Simulation summary

## Dy3Cu4Sn4 (space group Immm)
r2SCAN meta-GGA results
average volume per atom: 20.4 Å³/atom